First-principles data

Nb4Rh (#166) / r²SCAN / shortest Nb–Rh bond length 2.76 Å / Nb–Nb nearest-neighbor distance 2.79 Å
Ti6CoNi2 (#38) / r²SCAN / bare conduction-electron plasma energy Ep 2.23 eV / lowest of the three principal unscreened plasma energies 2.02 eV / lowest plasmon energy ħω_pl 15.39 eV / absorptance averaged over the solar spectrum in the opaque limit 43 % / T_vis of a 10 nm film 19 % / width of the photon-energy range with hyperbolic dispersion 0.00 eV
Cr5N6 (P63/mcm) / r²SCAN / Vzz at the N nucleus -1.13 ×10²¹ V/m² / asymmetry parameter η of the N EFG tensor 0.13 / magnitude of e²qQ/h at the N site 0.558 MHz / position of the highest-frequency peak in the nitrogen NQR spectrum 0.437 MHz
C15H12BrN3O (#4) / HSE / calculated E_gap 3.76 eV
ErAlTeO6 (P-31c) / HSE (remark: 4f levels left out) / calculated Eg (direct) 5.68 eV / calculated E_gap with SO coupling 5.57 eV / calculated smallest direct gap including spin–orbit coupling (SOC) 5.68 eV
Mn2GaAl (P4/mmm) / r²SCAN / elastic stiffness constant C11 189 GPa / elastic stiffness constant C12 59.8 GPa / elastic stiffness constant C13 71.3 GPa / elastic stiffness constant C33 135 GPa / elastic stiffness constant C44 104 GPa / elastic stiffness constant C66 88.3 GPa
La3CoGaS7 (#173) / r²SCAN / K/G 2.14 / longitudinal speed of sound 4.49 km/s / shear wave velocity 2.41 km/s / average acoustic velocity 2.69 km/s / Debye temperature θD 282 K / κ_min 0.64 W/(m K)
HfCu2Au2 (#166) / r²SCAN / real part of the dielectric function at 633 nm 1.1 / ε2 at 633 nm 15
Cs3AlAs2 (#14) / r²SCAN+rVV10 / b-axis electron effective mass 0.28 m_e / electron effective mass at 5° from the normal to the ab plane 0.30 m_e / electron mass 5° off the a-axis 0.41 m_e
Ca2Au3ZnGe4 (#115) / r²SCAN / N(EF) 0.31 per eV per atom
CuAu8Ga2 (#12) / r²SCAN / Vzz at the Cu nucleus 4.23 ×10²¹ V/m² / asymmetry parameter η of the Cu EFG tensor 0.16 / magnitude of e²qQ/h at the Cu site 22.5 MHz / position of the highest-frequency peak in the copper NQR spectrum 11.3 MHz / Vzz at the Ga nucleus -7.67 ×10²¹ V/m² / asymmetry parameter η of the Ga EFG tensor 0.41
Ag2Zn3F8 (#12) / r²SCAN / bulk modulus B 65 GPa
Na2NpSnO6 (#14) / r²SCAN shifted to the HSE06 gap / RI (long-wavelength limit) 2.03 / ion-clamped dielectric constant 4.13 / real part of the complex refractive index at 589 nm 2.09 / Δn (long-wavelength limit) 0.004 / birefringence Δn at 589 nm 0.004 / constringence 22
olivine-type Na2BeF4 / r²SCAN / conduction-band density-of-states effective mass 0.64 m_e / effective density of states in the conduction band at room temperature 1.3e+19 cm^-3 / spacing of the two lowest CBs 1.01 eV / mh* 16 m_e / valence-band density-of-states effective mass 15 m_e / VB effective density of states at room temperature 1.5e+21 cm^-3
HfMn3 (#156) / r²SCAN / bulk modulus B 83 GPa
CsNiFeF6 (#74) / r²SCAN+U shifted to the HSE06 gap / real part of the refractive index for E ∥ a at 589 nm 1.57 / nb(589 nm) 1.54 / index of refraction for c-polarized light (589 nm) 1.57